{"formula": "TaNbC2", "sg": "R-3m", "case": "(11-20) surface, 7.9 Å film", "xc": "PBE", "E_vac − E_F [eV]": 3.90}
{"formula": "theta-CuAl₂ (101) surface", "case": "3.8 Å film", "xc": "WC", "E_vac − E_F [eV]": 4.49}
{"formula": "Ti3Nb2N5", "sg": "I4/mmm", "case": "(110) surface, 4.3 Å film", "xc": "PBEsol", "E_vac − E_F [eV]": 3.08}
{"formula": "In₂Pt", "case": "thin (111)-oriented layer, about 15 Å thick", "xc": "PBE", "E_vac − E_F [eV]": 4.06}
{"formula": "SbTaSe4", "case": "sheet", "xc": "PBEsol", "E_vac − E_F [eV]": 5.57}
{"formula": "orthorhombic InHg₃ (100) surface", "sg": "Pmmn, orthorhombic", "case": "11.4 Å film", "xc": "PBE", "E_vac − E_F [eV]": 4.07}
{"formula": "C54 TiSi₂ (100) surface", "case": "6.0 Å film", "xc": "PBE", "E_vac − E_F [eV]": 3.96, "expt.": "TiSi2 (Fddd): work function = 3.95 eV"}
{"formula": "tetragonal Re₂Ta (110) surface", "sg": "I4/mmm, tetragonal", "case": "8.9 Å film", "xc": "PBEsol", "E_vac − E_F [eV]": 4.83}